First-principles data

[r²SCAN+rVV10] cubic MgAu (100) on a rhombohedral InGaZnO4 (11-20) substrate (remark: this method failed a lab check: work of separation): work of separation = 1.89 J/m²
[r²SCAN+rVV10] 1:2 ordered perovskite Ba3MgNb2O9 (10-12) on a tetragonal CdGeAs2 (101) substrate: work of separation = 0.675 J/m², shortest distance across = 2.29 Å, interface dipole = -0.414 eV